DFT results

[r2SCAN+rVV10] K3PaS8 in I-42m: heat of formation = -1.2 eV per atom
[r2SCAN meta-GGA] tetragonal Zr₅Ru₄Au in #123: bare intraband plasma frequency ħω_p = 4.05 eV, smallest eigenvalue of the unscreened plasma frequency tensor = 2.61 eV, lowest plasmon excitation energy = 12.37 eV, solar-weighted absorptance of an optically thick sample = 43 %, luminous transmittance of a 10 nm thick film = 24 %, width of the photon-energy range with hyperbolic dispersion = 0.00 eV
[r2SCAN meta-GGA] rhombohedral MgTi₄Se₈ in #166: J_s = 0.072 T, DOS spin polarization at E_F = 63 %
[r2SCAN+rVV10 shifted to the HSE06 gap] C5H12N2O in C2/c: RI at 589 nm (47° from the c axis) = 1.53, refractive index n along [010] at λ = 589 nm = 1.66, refractive index for 589 nm light polarised at an angle of 41° to the a-axis = 1.68
[r2SCAN meta-GGA] orthorhombic Ca₆Ag₅Ga in #65: DOS at the Fermi level = 0.65 per eV per atom
[r2SCAN+rVV10 shifted to the HSE06 gap] monoclinic SrBSe₃ in #14: calculated offset of the absorption onset above the band gap = 0.03 eV, direct absorption onset at α = 10 μm⁻¹ = 2.19 eV
[r2SCAN+rVV10] Sr5Ge2Te2 in Cmce: NN Ge–Ge separation = 2.74 Å, Sr–Ge nearest-neighbor distance = 3.25 Å, Sr–Te nearest-neighbor distance = 3.36 Å
[r2SCAN meta-GGA] orthorhombic Ba₂Au₃Al in #25: reflectivity (450 nm) = 44 %, reflectivity (550 nm) = 47 %, reflectivity (633 nm) = 50 %, reflectivity (650 nm) = 52 %